Computed values

With r2SCAN, we obtain for a (11-20)-oriented surface of ordered Hg0.4Zn0.6Te in R3m (6.6 Å film) a specific surface energy of 0.23 J m-2. With WC, we obtain for a (11-20)-oriented surface of Ba2H3I in P-3m1 (4.4 Å film) (remark: doubtful: it includes the strain energy of another functional's geometry) a specific surface energy of 0.37 J m-2. With SOGGA, we obtain for a (001)-oriented surface of CoZr2Ge in P21/m (6.9 Å film) (remark: doubtful: it includes the strain energy of another functional's geometry) a specific surface energy of 1.97 J m-2. With r2SCAN, we obtain for the (11-20) surface of CrMoCN in P3m1 (7.0 Å film) a specific surface energy of 2.99 J m-2. With HSE06, we obtain for a (110)-oriented surface of Zn4Pd5Ta in P4/mmm (6.0 Å film) (remark: doubtful: it includes the strain energy of another functional's geometry) a specific surface energy of 1.56 J m-2. With r2SCAN+SOC, we obtain for a (110)-oriented surface of Au5La4Ca in P4/mmm (10.4 Å film) (remark: doubtful: it includes the strain energy of another functional's geometry) a specific surface energy of 0.76 J m-2. Calculations on a (10-10)-oriented surface of GaIrV in P-62m (6.2 Å film) with r2SCAN+rVV10 (remark: doubtful: the cells may be in different spin or electronic states, so their differences needn't come from the stated change) yield a specific surface energy of 2.59 J m-2. Calculations on the (010) surface of CoAsS in Pca21 (5.5 Å film) with PBEsol yield a specific surface energy of 1.39 J m-2.